Calculated properties

Calculations on Au on Si's site next to Sn on Si's site in diamond cubic Si (Fd-3m) (charge 0, spin 1/2, about Cs symmetry, nucleus: Si with 3 Si at 2.32 to 2.36 Å and 1 Au at 2.36 Å, 4.13 Å from the atom with the most spin) with DFT-HSE06 (remark: rough, as it's sensitive to the k-mesh; the isotropic part lacks core polarization) yield a ²⁹Si A-tensor principal component of least magnitude of 25.1 MHz, a ²⁹Si A-tensor principal component of second-largest magnitude of 25.8 MHz and a ²⁹Si principal hyperfine coupling constant of largest magnitude of 33.9 MHz.
Calculations on the (B_Si + Cl_C) complex in 4H-SiC (P63mc, no. 186) (4H polytype, charge -1, spin 1/2, on the hexagonal site of C and the quasi-cubic site of Si, about C1 symmetry, nucleus: Si with 4 C at 1.88 to 1.89 Å, 2.68 Å from the atom with the most spin) with DFT-HSE06 (remark: rough, as it's sensitive to the k-mesh; the isotropic part lacks core polarization) yield a ²⁹Si A-tensor principal component of least magnitude of -31.0 MHz, a ²⁹Si A-tensor principal component of second-largest magnitude of -31.0 MHz and a ²⁹Si principal hyperfine coupling constant of largest magnitude of -34.9 MHz.